DFT results

Formula	Symmetry	System	Functional	Remark	p-orbital spin population in the atom's PAW sphere [electrons]
hexagonal BN	-	complex formed by Al on the B site and Be on the B site, at the measured lattice, charge 0, spin 1/2, about C1 symmetry, nucleus: N with 3 B at 1.43 to 1.47 Å, 2.46 Å from the atom with the most spin	DFT-HSE06	-	0.019
monoclinic Ga₂O₃	-	complex formed by Be on the Ga site and In on the Ga site, charge +1, spin 1, on the Ga site with 4 O at a mean 1.84 Å and the Ga site with 6 O at a mean 2.00 Å, about C1 symmetry, nucleus: O with 1 Be at 1.73 Å and 2 Ga at 1.93 to 2.11 Å, 2.59 Å from the atom with the most spin	DFT-HSE06	-	0.607
tetragonal rutile SnO₂	-	complex formed by N on the O site and N on the O site, charge 0, spin 1, about C2h symmetry, nucleus: O with 3 Sn at 2.06 to 2.08 Å, 2.92 Å from the atom with the most spin, mean of 4 alike	DFT-HSE06	-	0.017
MgO	Fm-3m	B on Mg's site next to Ga on Mg's site, charge +1, spin 1/2, about Cs symmetry, nucleus: O with 5 Mg at 1.97 to 2.05 Å, 2.76 Å from the atom with the most spin	DFT-HSE06	this charge is never the stable one	0.020
B4 ZnO	-	complex formed by Cu on the Zn site and a Li interstitial, charge +1, spin 1/2, about C1 symmetry, nucleus: O with 1 Cu at 1.87 Å and 3 Zn at 1.97 to 2.00 Å, 1.87 Å from the atom with the most spin	DFT-HSE06	-	0.049
Ga1 In1 O4 Zn1	P2/m	complex formed by Hf on the In site and a Zn-on-Ga antisite defect, Ga and Zn ordered in rows, charge +1, spin 1/2, on the In site with 6 O at a mean 2.19 Å, about Cs symmetry, nucleus: O with 1 Ga at 1.95 Å and 3 In at 2.18 to 2.25 Å, 2.69 Å from the atom with the most spin	DFT-HSE06	-	0.031
low quartz (SiO₂)	-	complex formed by Mg on the Si site and a Cu interstitial, charge +2, spin 3/2, about C1 symmetry, nucleus: O with 2 Si at 1.60 to 1.63 Å, 5.28 Å from the atom with the most spin	DFT-HSE06	-	0.078
alpha-Al₂O₃	R-3c	complex formed by La on the Al site and Mg on the Al site, charge 0, spin 1/2, about C1 symmetry, nucleus: O with 2 Al at 1.87 to 1.92 Å, 1 Mg at 2.00 Å, 1 O at 2.12 Å and 1 La at 2.18 Å, 2.12 Å from the atom with the most spin	DFT-HSE06	-	0.357
HfZrO4	Pc	Al on Zr's site next to La on Zr's site, polar orthorhombic phase, Hf and Zr in alternate (001) planes, charge -1, spin 1/2, about C1 symmetry, nucleus: O with 1 O at 2.09 Å, 2 Hf at 2.14 to 2.21 Å and 1 Zr at 2.15 Å, with the most spin	DFT-HSE06	this charge is never the stable one	0.433
HfO2	Pca21	Sc on Hf's site next to Zr on Hf's site, charge 0, spin 1/2, about C1 symmetry, nucleus: O with 3 Hf at 2.02 to 2.21 Å, 2.59 Å from the atom with the most spin	DFT-HSE06	the electron may be partly the host's own	0.069
monoclinic ZrO₂	P2₁/c	Bi on the Zr site, charge 0, spin 1/2, about C1 symmetry, nucleus: O with 3 Zr at 2.16 to 2.24 Å and 1 Bi at 2.27 Å, 2.27 Å from the atom with the most spin	DFT-HSE06	this charge is never the stable one	0.118
rutile TiO₂	P4₂/mnm	Ag on the Ti site, charge 0, spin 1/2, about D2h symmetry, nucleus: O with 3 Ti at 1.95 to 1.97 Å, 4.54 Å from the atom with the most spin, mean of 2 alike	DFT-HSE06	this charge is never the stable one	0.006